the gas-phase dissociation W(OMe)4⁻ → W(OMe)3⁻ + OCH3 was studied in ωB97M-V//ωB97X-D3(BJ) (remark: not checked against measurements), where its dissociation energy at 0 K equals 4.18 eV. the gas-phase dissociation InMe2(OMe)⁺ → InMe(OMe) + CH3⁺ was studied in ωB97M-V//ωB97X-D3(BJ) (remark: not checked against measurements), where its dissociation energy at 0 K equals 4.18 eV. Within ωB97M-V//ωB97X-D3(BJ), the gas-phase dissociation SiHMe2Cl⁺ → SiHMe2⁺ + Cl (remark: not checked against measurements) is found to have a dissociation energy at 0 K of 1.51 eV. the gas-phase dissociation Hhfac⁺ → CF3C(O)CHC(CF2)OH⁺ + F (parent molecule: hexafluoroacetylacetone (enol)) was studied in ωB97M-V//ωB97X-D3(BJ) (remark: not checked against measurements), where its dissociation energy at 0 K equals 3.16 eV.